Simulation summary

Formula	Space group	System	Functional	Result
bare bixbyite In2O3(111)	-	surface In atom (bonded to 5 O, and to N of the adsorbate; 1.2 Å below the adsorbate-free surface's top heavy atom) beside intact adsorbed pyridine, coverage 0.56 per nm²	r²SCAN on r²SCAN+rVV10 geometries	Bader charge of In (ground state) 1.91 e; Bader charge of In (with the core hole, counting its charge) 2.33 e
orthorhombic rhodium monosilicide (RhSi)	Pnma	one added atom of indium, in a Si site, the original Si pushed off it	r2SCAN	Bader charge of In 0.72 e; magnetic moment of In 0 μB; relaxation volume 23.5 Å³; shortest In-Rh distance 2.58 Å; shortest In-Si distance 2.74 Å